- PtAgBi intermetallic [F-43m]: r²SCAN unscreened plasma frequency 6.14 eV, root-mean-square Fermi velocity 9.08 ×10⁵ m/s, λ × ρ0 11.9 ×10⁻¹⁶ Ω m²
- Ce2Hf2O5Se2 [I4/mmm]: HSE calculated band gap 2.3 eV
- Sc2Ni2Sn3 intermetallic [Cmcm]: r²SCAN ratio of absorption cross-section to particle volume for a small sphere suspended in water at wavelengths of 400 to 700 nm 13 μm²/μm³, ratio of absorption cross-section to particle volume for a small sphere suspended in water at wavelengths of 700 to 1350 nm 5.4 μm²/μm³
- strontium lanthanum molybdenum oxide (Sr2LaMoO6) [P2_1/c]: r2SCAN+U energy offset ΔE to the next same-spin valence band 0.00 eV